{"compound": "H₃O⁺-assisted cleavage of the Si–O bond by HF in water for the SiF₃-OSi(OH)₃ cluster model of SiO₂", "system": "3 extra explicit H2O, [preassociated etchant] = 1 M, associative mechanism", "method": "ωB97M-V/C-PCM//B3LYP-D4", "remark": "this method missed its lab check", "Gibbs energy of the third intermediate relative to the separated reactants (adduct, 25 °C) [kJ/mol]": 35.9, "Gibbs energy of the fourth transition state relative to the separated reactants (Si-O breaks, 25 °C) [kJ/mol]": 57.9, "Gibbs energy of the product complex relative to the separated reactants (25 °C) [kJ/mol]": 51.5}
{"compound": "aqueous-phase scission of the titanium–oxygen bond in Ti(OH)₃-OTi(OH)₃ (a molecular model for TiO₂) by the H₂PO₄⁻ ion", "system": "explicit solvation by 3 further H2O, 1 mol dm⁻³ etchant, mechanism in which the metal first coordinates the new ligand", "method": "ωB97M-V/SMD//B3LYP-D4", "remark": "this method missed its lab check; includes the metal's uptake of water; the metal may hold too few waters; forms with a further bridge, which can be much lower, were left out", "Gibbs energy of the third intermediate relative to the separated reactants (with the bond whole and a new group other than water on the metal, 25 °C) [kJ/mol]": -18.0, "Gibbs energy of the fourth transition state relative to the separated reactants (Ti-O breaks, 25 °C) [kJ/mol]": 8.0, "Gibbs energy of the fourth intermediate relative to the separated reactants (with the bond whole and a new group other than water on the metal, 25 °C) [kJ/mol]": 3.6, "Gibbs energy of the fifth transition state relative to the separated reactants (Ti-O breaks, 25 °C) [kJ/mol]": 8.8, "Gibbs energy of the product complex relative to the separated reactants (25 °C) [kJ/mol]": 1.6}
{"compound": "Si(NH₂)₃-N(SiH₃)₂ + 2 HF reaction in water (Si–N cleavage, silicon nitride cluster model)", "system": "3 extra explicit H2O, [preassociated etchant] = 1 M, associative mechanism", "method": "ωB97M-V/SMD//B3LYP-D4", "remark": "this method missed its lab check", "Gibbs energy of the third intermediate relative to the separated reactants (adduct, 25 °C) [kJ/mol]": -101.6, "Gibbs energy of the fourth transition state relative to the separated reactants (2 H transfers, 25 °C) [kJ/mol]": -22.0, "Gibbs energy of the fourth intermediate relative to the separated reactants (adduct, 25 °C) [kJ/mol]": -37.2, "Gibbs energy of the fifth transition state relative to the separated reactants (Si-N breaks, 25 °C) [kJ/mol]": -32.3, "Gibbs energy of the product complex relative to the separated reactants (25 °C) [kJ/mol]": -109.2}
{"compound": "aqueous Si-N acid hydrolysis of Si(NH₂)₂(OH)-N(SiH₃)₂ (SiN cluster model) with H₃O⁺", "system": "3 added explicit waters, c(etchant) = 1 mol/L, along the associative path", "method": "r²SCAN-D4/SMD//B3LYP-D4", "remark": "this method missed its lab check", "Gibbs energy of the third intermediate relative to the separated reactants (adduct, 25 °C) [kJ/mol]": -36.0, "Gibbs energy of the fourth transition state relative to the separated reactants (3 H transfers, 25 °C) [kJ/mol]": -5.4, "Gibbs energy of the fourth intermediate relative to the separated reactants (adduct, 25 °C) [kJ/mol]": -44.1, "Gibbs energy of the fifth transition state relative to the separated reactants (Si-N breaks, 25 °C) [kJ/mol]": -36.0, "Gibbs energy of the product complex relative to the separated reactants (25 °C) [kJ/mol]": -103.0}
{"compound": "the aqueous cleavage of the Si-N bond of Si(NHSiH3)3-NH2 (a cluster model of silicon nitride) by HO2⁻ (keeping its O-O bond)", "system": "3 further explicit waters, etchant at 1 mol/L, associative path", "method": "ωB97M-V/SMD//B3LYP-D4", "remark": "this method missed its lab check", "Gibbs energy of the third intermediate relative to the separated reactants (adduct, 25 °C) [kJ/mol]": 27.0, "Gibbs energy of the fourth transition state relative to the separated reactants (Si-N breaks, 25 °C) [kJ/mol]": 32.8, "Gibbs energy of the product complex relative to the separated reactants (25 °C) [kJ/mol]": -24.2}
{"compound": "H₂PO₄⁻-mediated Si–N bond breaking in the SiF₃-NHSiH₃ cluster model of silicon nitride in water", "system": "3 added explicit waters, c(etchant) = 1 mol/L, along the associative path", "method": "ωB97M-V/SMD//B3LYP-D4", "remark": "this method missed its lab check", "Gibbs energy of the third intermediate relative to the separated reactants (adduct, 25 °C) [kJ/mol]": -48.8, "Gibbs energy of the fourth transition state relative to the separated reactants (Si-N breaks, 25 °C) [kJ/mol]": -14.0, "Gibbs energy of the product complex relative to the separated reactants (25 °C) [kJ/mol]": -51.4}
{"compound": "aqueous-phase scission of the silicon–oxygen bond in SiF₃-OSiH₃ (a molecular model for SiO₂) by HCl", "system": "3 extra explicit H2O, [preassociated etchant] = 1 M, associative mechanism", "method": "ωB97M-V/SMD//B3LYP-D4", "remark": "this method missed its lab check", "Gibbs energy of the third intermediate relative to the separated reactants (adduct, 25 °C) [kJ/mol]": 45.1, "Gibbs energy of the fourth transition state relative to the separated reactants (Si-O breaks and H transfer, 25 °C) [kJ/mol]": 75.0, "Gibbs energy of the product complex relative to the separated reactants (25 °C) [kJ/mol]": 51.9}
{"compound": "the aqueous cleavage of the Si-O bond of Si(NH2)3-OSiH3 (a cluster model of silicon oxynitride) by HF", "system": "3 further explicit waters, etchant at 1 mol/L, associative path", "method": "DLPNO-CCSD(T)/CBS//B3LYP-D4 plus ωB97M-V/SMD solvation", "remark": "this method missed its lab check", "Gibbs energy of the third intermediate relative to the separated reactants (adduct, 25 °C) [kJ/mol]": -62.5, "Gibbs energy of the fourth transition state relative to the separated reactants (Si-O breaks, 25 °C) [kJ/mol]": 6.8, "Gibbs energy of the product complex relative to the separated reactants (25 °C) [kJ/mol]": -64.1}
{"compound": "aqueous-phase scission of the silicon–oxygen bond in Si(OSiH₃)₃-OH (a molecular model for SiO₂) by NH₃", "system": "3 added explicit waters, c(etchant) = 1 mol/L, along the associative path", "method": "PBE0-D3(BJ)/SMD//B3LYP-D4", "remark": "this method missed its lab check", "Gibbs energy of the third intermediate relative to the separated reactants (adduct, 25 °C) [kJ/mol]": 81.3, "Gibbs energy of the fourth transition state relative to the separated reactants (Si-O breaks, 25 °C) [kJ/mol]": 88.8}
{"compound": "the aqueous cleavage of the Si-O bond of Si(OH)2F-OSi(OH)3 (a cluster model of SiO2) by water (helped by H2SO4)", "system": "3 further explicit waters, etchant at 1 mol/L, its parts already together, associative path", "method": "ωB97M-V/SMD//B3LYP-D4", "remark": "this method missed its lab check", "Gibbs energy of the third intermediate relative to the separated reactants (adduct, 25 °C) [kJ/mol]": 54.6, "Gibbs energy of the fourth transition state relative to the separated reactants (Si-O breaks, 25 °C) [kJ/mol]": 56.6, "Gibbs energy of the product complex relative to the separated reactants (25 °C) [kJ/mol]": 31.5}
{"compound": "aqueous-phase scission of the yttrium–oxygen bond in YCl₂(H₂O)-OY(OH)₂(H₂O) (a molecular model for Y₂O₃) by the HF₂⁻ ion", "system": "explicit solvation by 3 further H2O, 1 mol dm⁻³ etchant, mechanism in which the metal first coordinates the new ligand", "method": "LC-ωPBE-D3(BJ)/SMD//B3LYP-D4", "remark": "this method missed its lab check; includes the metal's uptake of water; the metal may hold too few waters; forms with a further bridge, which can be much lower, were left out", "Gibbs energy of the third intermediate relative to the separated reactants (with the bond whole and a new group other than water on the metal, 25 °C) [kJ/mol]": -124.0, "Gibbs energy of the fourth transition state relative to the separated reactants (Y-O breaks, 25 °C) [kJ/mol]": -109.9, "Gibbs energy of the product complex relative to the separated reactants (25 °C) [kJ/mol]": -113.8}
{"compound": "acid hydrolysis of the Si–O bond in the SiO₂ cluster model Si(OH)F₂-OSi(OH)₃ by aqueous H₃O⁺", "system": "3 added explicit waters, c(etchant) = 1 mol/L, along the associative path", "method": "ωB97M-V/SMD//B3LYP-D4", "remark": "this method missed its lab check; probably too high, as the hydronium must stay beside the bond", "Gibbs energy of the third intermediate relative to the separated reactants (adduct, 25 °C) [kJ/mol]": 62.1, "Gibbs energy of the fourth transition state relative to the separated reactants (Si-O breaks, 25 °C) [kJ/mol]": 69.2, "Gibbs energy of the product complex relative to the separated reactants (25 °C) [kJ/mol]": 45.8}
{"compound": "the aqueous cleavage of the Si-O bond of SiF3-OB(OH)3⁻ (a cluster model of borosilicate glass) by HF2⁻", "system": "3 further explicit waters, etchant at 1 mol/L, associative path", "method": "r²SCAN-D4/SMD//B3LYP-D4", "remark": "this method missed its lab check; continuum solvation is poor at so high a charge", "Gibbs energy of the third intermediate relative to the separated reactants (adduct, 25 °C) [kJ/mol]": -18.5, "Gibbs energy of the fourth transition state relative to the separated reactants (Si-O breaks, 25 °C) [kJ/mol]": 5.4, "Gibbs energy of the product complex relative to the separated reactants (25 °C) [kJ/mol]": -37.5}
{"compound": "Ti–O bond-breaking step in the wet etching of TiO₂ (modeled by the Ti(OH)₃-OTi(OH)₃ cluster) by aqueous HO₂⁻ with retention of the etchant's O–O bond", "system": "explicit solvation by 3 further H2O, 1 mol dm⁻³ etchant, mechanism in which the metal first coordinates the new ligand", "method": "r²SCAN-D4/SMD//B3LYP-D4", "remark": "this method missed its lab check; includes the metal's uptake of water; the metal may hold too few waters; forms with a further bridge, which can be much lower, were left out", "Gibbs energy of the third intermediate relative to the separated reactants (with the bond whole and a new group other than water on the metal, 25 °C) [kJ/mol]": -88.6, "Gibbs energy of the fourth transition state relative to the separated reactants (H transfer, 25 °C) [kJ/mol]": -50.9, "Gibbs energy of the fourth intermediate relative to the separated reactants (with the bond whole and a new group other than water on the metal, 25 °C) [kJ/mol]": -64.3, "Gibbs energy of the fifth transition state relative to the separated reactants (Ti-O breaks, 25 °C) [kJ/mol]": -35.7, "Gibbs energy of the product complex relative to the separated reactants (25 °C) [kJ/mol]": -61.5}
{"compound": "Si–N bond-breaking reaction between HF and Si(NH₂)F₂-N(SiH₃)₂ (silicon nitride in the cluster approximation) under aqueous conditions", "system": "3 added explicit waters, c(etchant) = 1 mol/L, along the associative path", "method": "LC-ωPBE-D3(BJ)/SMD//B3LYP-D4", "remark": "this method missed its lab check", "Gibbs energy of the third intermediate relative to the separated reactants (adduct, 25 °C) [kJ/mol]": -60.5, "Gibbs energy of the fourth transition state relative to the separated reactants (Si-N breaks, 25 °C) [kJ/mol]": -39.6, "Gibbs energy of the product complex relative to the separated reactants (25 °C) [kJ/mol]": -68.4}
{"compound": "cleavage of the Si-N bond in SiF₃-NHSiH₃ (Si3N4 cluster model) by aqueous HF in the presence of acetic acid", "system": "3 extra explicit H2O, [preassociated etchant] = 1 M, associative mechanism", "method": "ωB97M-V/C-PCM//B3LYP-D4", "remark": "this method missed its lab check", "Gibbs energy of the third intermediate relative to the separated reactants (adduct, 25 °C) [kJ/mol]": -46.6, "Gibbs energy of the fourth transition state relative to the separated reactants (Si-N breaks and H transfer, 25 °C) [kJ/mol]": 0.1, "Gibbs energy of the product complex relative to the separated reactants (25 °C) [kJ/mol]": -59.3}
{"compound": "aqueous cleavage of the Hf-O bond of Hf(OH)3-OZr(OH)3 (a cluster model of doped or mixed HfO2) by H2O2 (keeping its O-O bond)", "system": "explicit solvation by 3 further H2O, 1 mol dm⁻³ etchant, mechanism in which the metal first coordinates the new ligand", "method": "PBE0-D3(BJ)/SMD//B3LYP-D4", "remark": "this method missed its lab check; includes the metal's uptake of water; the metal may hold too few waters; forms with a further bridge, which can be much lower, were left out", "Gibbs energy of the third intermediate relative to the separated reactants (with the bond whole and a new group other than water on the metal, 25 °C) [kJ/mol]": -70.2, "Gibbs energy of the fourth transition state relative to the separated reactants (2 H transfers, 25 °C) [kJ/mol]": -28.7, "Gibbs energy of the fourth intermediate relative to the separated reactants (with the bond whole and a new group other than water on the metal, 25 °C) [kJ/mol]": -25.3, "Gibbs energy of the fifth transition state relative to the separated reactants (Hf-O breaks, 25 °C) [kJ/mol]": -19.7, "Gibbs energy of the product complex relative to the separated reactants (25 °C) [kJ/mol]": -39.0}
{"compound": "hydrolytic Si–N scission mediated by aqueous H₂SO₄ in a SiF₃-NHSiH₃ cluster representing silicon nitride", "system": "3 extra explicit H2O, [preassociated etchant] = 1 M, associative mechanism", "method": "LC-ωPBE-D3(BJ)/SMD//B3LYP-D4", "remark": "this method missed its lab check", "Gibbs energy of the third intermediate relative to the separated reactants (adduct, 25 °C) [kJ/mol]": -33.3, "Gibbs energy of the fourth intermediate relative to the separated reactants (adduct, 25 °C) [kJ/mol]": -17.3, "Gibbs energy of the fifth transition state relative to the separated reactants (Si-O breaks and H transfer, 25 °C) [kJ/mol]": 8.0, "Gibbs energy of the fifth intermediate relative to the separated reactants (adduct, 25 °C) [kJ/mol]": -18.0, "Gibbs energy of the product complex relative to the separated reactants (25 °C) [kJ/mol]": -39.3}
{"compound": "Si–N bond-breaking reaction between HCl and Si(NH₂)₂F-NHSiH₃ (silicon nitride in the cluster approximation) under aqueous conditions", "system": "3 extra explicit H2O, [preassociated etchant] = 1 M, associative mechanism", "method": "PBE0-D3(BJ)/SMD//B3LYP-D4", "remark": "this method missed its lab check", "Gibbs energy of the third intermediate relative to the separated reactants (adduct, 25 °C) [kJ/mol]": -58.8, "Gibbs energy of the fourth transition state relative to the separated reactants (Si-Cl forms, 25 °C) [kJ/mol]": 14.1, "Gibbs energy of the fourth intermediate relative to the separated reactants (adduct, 25 °C) [kJ/mol]": -5.6, "Gibbs energy of the fifth transition state relative to the separated reactants (Si-N breaks, 25 °C) [kJ/mol]": 16.5, "Gibbs energy of the product complex relative to the separated reactants (25 °C) [kJ/mol]": -31.9}
{"compound": "Ge(OH)₃-SiH₃ + HO₂⁻ reaction in aqueous solution (Ge–Si bond oxidation, SiGe cluster model)", "system": "reactants plus 3 explicit H2O, etchant conc. 1 M, multistep oxidative route", "method": "LC-ωPBE-D3(BJ)/SMD//B3LYP-D4", "remark": "this method missed its lab check", "Gibbs energy of the third intermediate relative to the separated reactants (with the bond broken and nothing in its place, 25 °C) [kJ/mol]": -5.8, "Gibbs energy of the fourth transition state relative to the separated reactants (Si-O breaks and H transfer, 25 °C) [kJ/mol]": -6.3, "Gibbs energy of the fourth intermediate relative to the separated reactants (with the bond broken and nothing in its place, 25 °C) [kJ/mol]": -44.3, "Gibbs energy of the fifth transition state relative to the separated reactants (Ge-O forms, O-O breaks and 2 H transfers, 25 °C) [kJ/mol]": 49.4, "Gibbs energy of the product complex relative to the separated reactants (25 °C) [kJ/mol]": -441.7}
{"compound": "silicon nitride wet-etch step in which aqueous HF with HCl breaks the Si-N bond of the model cluster Si(NH₂)₃-NHSiH₃", "system": "3 extra explicit H2O, [preassociated etchant] = 1 M, associative mechanism", "method": "LC-ωPBE-D3(BJ)/SMD//B3LYP-D4", "remark": "this method missed its lab check", "Gibbs energy of the third intermediate relative to the separated reactants (adduct, 25 °C) [kJ/mol]": -156.1, "Gibbs energy of the fourth transition state relative to the separated reactants (H transfer, 25 °C) [kJ/mol]": -121.5, "Gibbs energy of the fourth intermediate relative to the separated reactants (adduct, 25 °C) [kJ/mol]": -124.3, "Gibbs energy of the fifth transition state relative to the separated reactants (H transfer, 25 °C) [kJ/mol]": -122.1, "Gibbs energy of the fifth intermediate relative to the separated reactants (adduct, 25 °C) [kJ/mol]": -130.8, "Gibbs energy of the sixth transition state relative to the separated reactants (Si-N breaks, 25 °C) [kJ/mol]": -98.2}
{"compound": "aqueous cleavage of the B-N bond of B(OH)2-NHBH2 (a cluster model of boron nitride) by H3PO4", "system": "3 added explicit waters, c(etchant) = 1 mol/L, along the associative path", "method": "ωB97M-V/SMD//B3LYP-D4", "remark": "this method missed its lab check", "Gibbs energy of the third intermediate relative to the separated reactants (adduct, 25 °C) [kJ/mol]": 52.5, "Gibbs energy of the fourth transition state relative to the separated reactants (B-N breaks and H transfer, 25 °C) [kJ/mol]": 78.1, "Gibbs energy of the product complex relative to the separated reactants (25 °C) [kJ/mol]": 5.1}
{"compound": "aqueous cleavage of the Si-O bond of Si-OH at a corner of the cage Si4O6, whose other corners bear H (a cluster model of SiO2) by F⁻", "system": "3 added explicit waters, c(etchant) = 1 mol/L, along the associative path", "method": "ωB97M-V/SMD//B3LYP-D4", "remark": "this method missed its lab check", "Gibbs energy of the third intermediate relative to the separated reactants (adduct, 25 °C) [kJ/mol]": 10.7, "Gibbs energy of the fourth transition state relative to the separated reactants (Si-O breaks, 25 °C) [kJ/mol]": 17.4}
{"compound": "HF₂⁻-mediated Si–N bond breaking in the Si(NHSiH₃)F₂-NHSiH₃ cluster model of silicon nitride in water", "system": "3 added explicit waters, c(etchant) = 1 mol/L, along the associative path", "method": "LC-ωPBE-D3(BJ)/SMD//B3LYP-D4", "remark": "this method missed its lab check", "Gibbs energy of the third intermediate relative to the separated reactants (adduct, 25 °C) [kJ/mol]": -22.7, "Gibbs energy of the fourth intermediate relative to the separated reactants (adduct, 25 °C) [kJ/mol]": -26.0, "Gibbs energy of the fourth transition state relative to the separated reactants (Si-N breaks, 25 °C) [kJ/mol]": -10.5, "Gibbs energy of the product complex relative to the separated reactants (25 °C) [kJ/mol]": -60.0}
{"compound": "the aqueous cleavage of the Ge-Si bond of Ge(SiH3)F2-SiH3 (a cluster model of SiGe) by F⁻", "system": "3 further explicit waters, etchant at 1 mol/L, associative path", "method": "PBE0-D3(BJ)/SMD//B3LYP-D4", "remark": "this method missed its lab check", "Gibbs energy of the third intermediate relative to the separated reactants (with the bond broken and a new group on the center, 25 °C) [kJ/mol]": 129.5, "Gibbs energy of the product complex relative to the separated reactants (25 °C) [kJ/mol]": -8.6}
{"compound": "splitting of the silicon–oxygen bond in SiF₃-OB(OH)₃⁻, a molecular model of borosilicate glass, on reaction with H₃PO₄ in water", "system": "3 added explicit waters, c(etchant) = 1 mol/L, along the associative path", "method": "PBE0-D3(BJ)/SMD//B3LYP-D4", "remark": "this method missed its lab check", "Gibbs energy of the third intermediate relative to the separated reactants (adduct, 25 °C) [kJ/mol]": -6.2, "Gibbs energy of the fourth intermediate relative to the separated reactants (adduct, 25 °C) [kJ/mol]": 14.7, "Gibbs energy of the fifth transition state relative to the separated reactants (Si-O breaks, 25 °C) [kJ/mol]": 18.0, "Gibbs energy of the product complex relative to the separated reactants (25 °C) [kJ/mol]": -7.5}
{"compound": "H₃O⁺-assisted cleavage of the Si-N bond in SiH(NH₂)₂-NHSiH₃ (a model cluster for hydrogen-rich silicon nitride or polysilazane) by aqueous HF", "system": "3 extra explicit H2O, [preassociated etchant] = 1 M, associative mechanism", "method": "r²SCAN-D4/SMD//B3LYP-D4", "remark": "this method missed its lab check", "Gibbs energy of the third intermediate relative to the separated reactants (adduct, 25 °C) [kJ/mol]": -136.0, "Gibbs energy of the fourth transition state relative to the separated reactants (Si-N breaks, 25 °C) [kJ/mol]": -116.7, "Gibbs energy of the product complex relative to the separated reactants (25 °C) [kJ/mol]": -144.3}
{"compound": "ethylenediamine-assisted Si–O hydrolysis step in the aqueous etching of SiO₂ (modeled by the SiF₃-OSi(OH)₃ cluster)", "system": "3 added explicit waters, c(etchant) = 1 mol/L, along the associative path", "method": "ωB97M-V/SMD//B3LYP-D4", "remark": "this method missed its lab check", "Gibbs energy of the third intermediate relative to the separated reactants (adduct, 25 °C) [kJ/mol]": -58.8, "Gibbs energy of the fourth transition state relative to the separated reactants (Si-O breaks and H transfer, 25 °C) [kJ/mol]": -26.6, "Gibbs energy of the product complex relative to the separated reactants (25 °C) [kJ/mol]": -52.0}
{"compound": "attack of H₂O₂ on the oxidized titanium nitride surface model Ti(OH)₃-NH₂ in water that cleaves Ti–N and leaves O–O intact", "system": "explicit solvation by 3 further H2O, 1 mol dm⁻³ etchant, mechanism in which the metal first coordinates the new ligand", "method": "r²SCAN-D4/SMD//B3LYP-D4", "remark": "this method missed its lab check; includes the metal's uptake of water; the metal may hold too few waters", "Gibbs energy of the third intermediate relative to the separated reactants (with the bond whole and a new group other than water on the metal, 25 °C) [kJ/mol]": -74.7, "Gibbs energy of the fourth transition state relative to the separated reactants (Ti-N breaks, 25 °C) [kJ/mol]": -24.1, "Gibbs energy of the product complex relative to the separated reactants (25 °C) [kJ/mol]": -70.6}
{"compound": "HF₂⁻-mediated Si–N bond breaking in the Si(NH₂)F₂-N(SiH₃)₂ cluster model of silicon nitride in water", "system": "3 added explicit waters, c(etchant) = 1 mol/L, along the associative path", "method": "PBE0-D3(BJ)/SMD//B3LYP-D4", "remark": "this method missed its lab check", "Gibbs energy of the third intermediate relative to the separated reactants (adduct, 25 °C) [kJ/mol]": -30.8, "Gibbs energy of the fourth transition state relative to the separated reactants (H transfer, 25 °C) [kJ/mol]": 1.1, "Gibbs energy of the fourth intermediate relative to the separated reactants (adduct, 25 °C) [kJ/mol]": -34.5, "Gibbs energy of the fifth transition state relative to the separated reactants (2 H transfers, 25 °C) [kJ/mol]": -5.2, "Gibbs energy of the fifth intermediate relative to the separated reactants (adduct, 25 °C) [kJ/mol]": -26.9, "Gibbs energy of the sixth transition state relative to the separated reactants (Si-N breaks, 25 °C) [kJ/mol]": -13.3}
{"compound": "the aqueous cleavage of the Ta-O bond of TaO(OH)2-OTaO(OH)2 (a cluster model of Ta2O5) by HF2⁻ with NH4⁺", "system": "3 further explicit waters, etchant at 1 mol/L, its parts already together, a path on which the metal first binds the new group", "method": "ωB97M-V/SMD//B3LYP-D4", "remark": "this method missed its lab check; includes the metal's uptake of water; the metal may hold too few waters; forms with a further bridge, which can be much lower, were left out", "Gibbs energy of the third intermediate relative to the separated reactants (with the bond whole and a new group other than water on the metal, 25 °C) [kJ/mol]": -131.0, "Gibbs energy of the product complex relative to the separated reactants (25 °C) [kJ/mol]": -90.7}
{"compound": "HF-mediated Si–O bond hydrolysis in Si(OH)F₂–OSiH₃ (SiO₂ cluster model) in water", "system": "3 added explicit waters, c(etchant) = 1 mol/L, along the associative path", "method": "LC-ωPBE-D3(BJ)/SMD//B3LYP-D4", "remark": "this method missed its lab check", "Gibbs energy of the third intermediate relative to the separated reactants (adduct, 25 °C) [kJ/mol]": 49.8, "Gibbs energy of the fourth transition state relative to the separated reactants (Si-O breaks, 25 °C) [kJ/mol]": 55.0, "Gibbs energy of the product complex relative to the separated reactants (25 °C) [kJ/mol]": 32.4}